Computed values

Hf4NbCrN6 (space group Amm2) / DFT-r2SCAN / ΔEf -1.53 eV atom⁻¹
Fe2Co (space group Cmcm) / DFT (LDA) / ΔEf 0.03 eV atom⁻¹